Calculated properties

cubic Sc₄RuCu₃ in #229
functional: DFT-r2SCAN
bulk modulus: 110 GPa

rhombohedral ordered ZnTe₀.₅Se₀.₅ (01-18) surface in #160
functional: DFT-r2SCAN
surface energy: 0.33 J/m²

Sr5Ca3Si4 in Pm
functional: DFT-r2SCAN
magnetic moment: 0.00 μB per atom

orthorhombic Na₂PdSe₂ in #36
functional: optB86b-vdW
computed band gap: 0.66 eV

hexagonal Zr₅AlSb₃ in #193
functional: DFT-r2SCAN
formation energy: -0.80 eV per atom

Sr5Bi2O2 in P4/mmm
functional: the study of doping limits (r2SCAN, against HSE06's band edges)
n-type doping limit below the conduction-band bottom: -0.76 eV
p-type doping limit above the valence-band top: 0.47 eV

triclinic Bi₁₄MoO₂₄ in #1
functional: DFT-HSE06
volume: 17.5 Å³ per atom

Hf2N in P-3m1, neutral N vacancy
functional: DFT-r2SCAN
change of the net moment by a vacancy: 0.00 μB

orthorhombic NaLi₂AsO₄ in #31
functional: DFT-HSE06
computed band gap: 6.19 eV

triclinic Ca₂Zn(PO₄)₂ in #2
functional: DFT-r2SCAN
shear modulus: 26.3 GPa
Young's modulus: 70.5 GPa

tetragonal ordered Zr₀.₇₅Ti₀.₂₅O₂ in #121, Ga replacing Zr
functional: the study of a defect (r2SCAN, along one configuration coordinate)
width of the defect's emission band at half its height, at 300 K: 0.65 eV
defect's Huang-Rhys factor: 25.2

L12 scandium trialuminide
functional: DFT-r2SCAN
surface energy of the lowest termination of the easiest face: 1.36 J/m²
work function of the lowest termination of the easiest face: 4.39 eV